formula & theory & remark & activation barrier from the separately adsorbed reactants [eV] \\
\hline
conversion of adsorbed C5H4Et and one O adatom into the adsorbates cyclo[C(CHCH₃)CHCHCHCH] and OH on Ru(10-11) & r²SCAN+rVV10//rev-vdW-DF2 & the same calculation in rev-vdW-DF2 missed its lab check & 1.29 \\